Simulation summary

gaseous AlEtCl, name: chloro(ethyl)aluminium; CCSD(T)//ωB97X-D3(BJ) (remark: not checked against measurements); vertical ionization potential: 7.63 eV; electron affinity (vertical): 1.20 eV; EA (adiabatic): 1.62 eV; VDE (anion): 1.95 eV
Ti(OiPr)4 adsorbed on a free monolayer of MoS2, coverage 0.72 per nm², intact; r2SCAN+rVV10; shortest adsorbate-surface Ti(ads)···S(surf) contact (non-bonded): 3.42 Å; largest change in Ti–O bond distance upon adsorption: 0.012 Å
bare (110)-oriented molybdenum surface, surface Mo atom (bonded to 10 Mo, and to Si of the adsorbate; 0.1 Å below the adsorbate-free surface's top heavy atom) beside the adsorbed product of the step SiCl4 → SiCl3* + Cl*, coverage 0.89 per nm²; r2SCAN on r2SCAN+rVV10 geometries (remark: the product may have lower forms); ground-state QTAIM charge of Mo: -0.07 e; final-state Bader charge of Mo, including the core-hole charge: -0.57 e
tBuNH2 adsorbed on bare TiN(100), coverage 0.86 per nm², intact; vdW-DF2; shortest N(adsorbate)-Ti(surface) bond length: 2.41 Å
Y-substituted wurtzite Al$_{0.67}$Sc$_{0.33}$N (8.33% cation-site substitution), (0001) film at -1% biaxial strain, one quasi-random Al28Sc16Y4N48 cell, lowest unconstrained path found for polarization reversal in 48 formula units; HSE06 on r2SCAN+rVV10 geometries; computed band gap (at the transition state): 4.09 eV
surface reaction CH$_{3}$C(C)O* → CH$_{3}$CC* + O* on the Si-terminated MnP-type RhSi(011) surface (axes b < a < c); harmonic transition-state theory on rev-vdW-DF2 (remark: this method missed its lab check on barriers); 200 °C forward rate constant, log10(k/s⁻¹): -2.3; 300 °C forward rate constant, log10(k/s⁻¹): 0.6; 400 °C forward rate constant, log10(k/s⁻¹): 2.6; 300 °C reverse rate constant per site at unit coverages, log10(k/s⁻¹): 6.1
rhombohedral LaAlO$_{3}$ [R$\bar{3}$c, rhombohedral], carbon at the aluminum position; HSE06 (remark: a charge may not be stable; this method missed its lab check on levels); FWHM at room temperature of the luminescence from hole capture by a centre of charge 0: 1.06 eV
Au-Al compound AuAl$_{2}$ [Fm$\bar{3}$m, cubic], Au randomly substituted for Al, 5.8 per 100 lattice sites, or 9% of the Al sites, atoms at rest, averaged over directions; r2SCAN + Kubo-Greenwood on PBEsol geometries (remark: not checked against measurements; spin-orbit coupling, which is left out, would probably raise it); ρ$_{res}$: 18.8 μΩ cm; specific residual resistivity of the defects ρ$_{0}$/c: 3.2 μΩ cm per % of sites